Calculated properties

- bare tetragonal SrTiO3(001), SrO-ended, ordered monolayer of the amine C18H39N (R-NH2 → RNH2*, R = octadecyl): rev-vdW-DF2 (remark: this kind of calculation missed its lab check) surface coverage giving the lowest energy per molecule, out of 3.3 and 4.95 4.95 molecules/nm²
- clean α-Al₂O₃(11̄02) surface, ordered monolayer of C6H6O (R-OH → RO* + H*, R = phenyl, H* on a surface anion): r2SCAN+rVV10 on rev-vdW-DF2 geometries (remark: this kind of calculation missed its lab check) surface coverage giving the lowest energy per molecule, out of 2.74 and 4.11 2.74 molecules/nm²